According to r2SCAN+SOC, a neutral Ba-on-Sr antisite in BaSrZn2 (R3m) (28-atom cell, from the pure elements) (remark: doubtful: it includes the strain energy of another functional's geometry) has a defect formation energy of 0.03 eV. At the DFT-PBEsol level, neutral antisite Ni on the Co sublattice (NiCo) (site 1 of 3) in La$_2$Co$_3$NiSi$_4$ (P-4m2) (30-atom supercell, referenced to the pure elements) shows a defect formation energy of 0.02 eV. At the hybrid DFT (HSE06) level, a neutral Sr vacancy (VSr) in Sr$_3$Ni$_4$Ge$_4$ (I-43m) (33-atom supercell, referenced to the pure elements) (remark: doubtful: it includes the strain energy of another functional's geometry) shows a defect formation energy of 2.06 eV. According to DFT-PBEsol, a neutral Te vacancy (next to 2 Cd and 2 Mg) in Mg2Cd3Se2Te3 (Imm2) (30-atom cell, from the pure elements) has a defect formation energy of 2.68 eV. At the DFT-PBEsol level, a neutral I vacancy (VI) in Ba$_2$H$_3$I (P-3m1) (24-atom supercell, referenced to the pure elements) shows a defect formation energy of 3.75 eV. At the hybrid DFT (HSE06) level, a neutral W vacancy (VW) (site 3 of 3) in TaW$_5$Mo$_2$ (Pbam) (32-atom supercell, referenced to the pure elements) (remark: doubtful: it includes the strain energy of another functional's geometry) shows a defect formation energy of 4.34 eV. According to DFT-PBEsol, a neutral N interstitial in NbAu2Zn3 (P4/mmm) (24-atom cell, from the pure elements) has a defect formation energy of -0.68 eV. At the PET-OMAD-S (machine-learned potential) level, a neutral In vacancy in AuAgIn (I4mm) (27-atom cell, from the pure elements) shows a defect formation energy of 1.02 eV. At the DFT (r2SCAN) level, a neutral Ga vacancy (VGa) in Hf$_6$RuGa$_2$ (P-62m) (27-atom supercell, referenced to the pure elements) shows a defect formation energy of 3.43 eV. At the DFT (LDA) level, neutral antisite Li on the Ru sublattice (LiRu) in Li$_2$MgRuO$_4$ (P2/m) (32-atom supercell, referenced to the pure elements) (remark: doubtful: it includes the strain energy of another functional's geometry) shows a defect formation energy of -1.20 eV. At the DFT (r2SCAN) level, a neutral native Cl interstitial (Cl$_{i}$) in BaZnCl$_4$ (Pbcn) (24-atom supercell, referenced to the pure elements) shows a defect formation energy of 0.85 eV. According to PET-MAD-S 1.6 (machine-learned potential), a neutral P vacancy (Vac$_{P}$) (next to 3 Ti and 3 V) in TiV$_3$C$_2$P$_2$ (P3m1) (32-atom supercell, referenced to the pure elements) has a defect formation energy of 2.21 eV. According to TM, a neutral Ga vacancy (VGa) (site 1 of 8) in Ga$_8$P$_5$As$_3$ (P1) (32-atom supercell, referenced to the pure elements) (remark: doubtful: it includes the strain energy of another functional's geometry) has a defect formation energy of 4.10 eV. At the hybrid DFT (HSE06) level, a neutral Li vacancy (VLi) in layered LiMoO$_2$ (R-3m) (28-atom supercell, referenced to the pure elements) (remark: doubtful: it includes the strain energy of another functional's geometry) shows a defect formation energy of 1.29 eV. At the hybrid DFT (HSE06) level, a neutral Sb-on-Sn antisite in CaSn2Sb (P4/mmm) (32-atom cell, from the pure elements) (remark: doubtful: it includes the strain energy of another functional's geometry) shows a defect formation energy of -0.05 eV. At the OFR2 level, neutral antisite Nb on the Te sublattice (NbTe) (site 4 of 8) in NbW$_2$MoTe$_8$ (P3m1) (36-atom supercell, referenced to the pure elements) (remark: doubtful: it includes the strain energy of another functional's geometry) shows a defect formation energy of 3.02 eV. According to BEEF-vdW, neutral antisite Ni on the Au sublattice (NiAu) (next to 8 Au and 4 Ni) in MoNiAu$_2$ (P4mm) (32-atom supercell, referenced to the pure elements) (remark: doubtful: it includes the strain energy of another functional's geometry) has a defect formation energy of -0.13 eV. According to DFT (r2SCAN), a neutral Pt vacancy (next to 6 Al, 2 Pt, 2 Ta and 2 Ti) in TiTaPt2Al4 (Pmm2) (32-atom cell, from the pure elements) has a defect formation energy of 2.92 eV. At the hybrid DFT (HSE06) level, a neutral C interstitial in Ca2PtPd3Al4 (P-4m2) (30-atom cell, from the pure elements) (remark: doubtful: it includes the strain energy of another functional's geometry) shows a defect formation energy of 2.44 eV. According to hybrid DFT (HSE06), a neutral W vacancy (Vac$_{W}$) (site 3 of 3) in V$_3$W$_3$N$_4$ (P4mm) (40-atom supercell, referenced to the pure elements) (remark: doubtful: it includes the strain energy of another functional's geometry) has a defect formation energy of -0.17 eV. According to hybrid DFT (HSE06), a neutral Fe-on-P antisite (9-fold site) in ZrFe6P4 (P-6m2) (33-atom cell, from the pure elements) (remark: doubtful: it includes the strain energy of another functional's geometry) has a defect formation energy of 6.37 eV. According to hybrid DFT (HSE06), neutral antisite Se on the Ge sublattice (SeGe) (site 5 of 5) in SnGe$_5$Se$_3$Te$_3$ (Cm) (36-atom supercell, referenced to the pure elements) (remark: doubtful: it includes the strain energy of another functional's geometry) has a defect formation energy of 1.54 eV. At the hybrid DFT (HSE06) level, neutral antisite Ni on the Cu sublattice (NiCu) in HfNiCuIn (P-3m1) (32-atom supercell, referenced to the pure elements) (remark: doubtful: it includes the strain energy of another functional's geometry) shows a defect formation energy of -0.41 eV. At the BEEF-vdW level, a neutral La-on-Zn antisite (8-fold site) in La2Au3Zn6 (P31m) (33-atom cell, from the pure elements) (remark: doubtful: it includes the strain energy of another functional's geometry) shows a defect formation energy of 1.42 eV.